- Ti2ZnN [P63/mmc], chromium-on-zinc substitution, 1 in 8: r2SCAN meta-GGA substitution energy 1.04 eV
- Mg2AgGa8 [Cmmm], Ge substituting for Ga (site 3 of 3), 1 in 24: SOGGA (remark: doubtful: it includes the strain energy of another functional's geometry) substitution energy 0.22 eV
- P, substitutional arsenic dopant in a sheet, 1 in 48: MACE-MPA-0 (machine-learned potential) (remark: doubtful: it relaxed to a cell whose proportions differ from the given one's by over 8%) substitution energy 0.17 eV
- BiInSb2Te6 [Cm], iodine-on-tellurium substitution (site 3 of 6), 1 in 18: DFT-LDA (remark: doubtful: it includes the strain energy of another functional's geometry) substitution energy -0.59 eV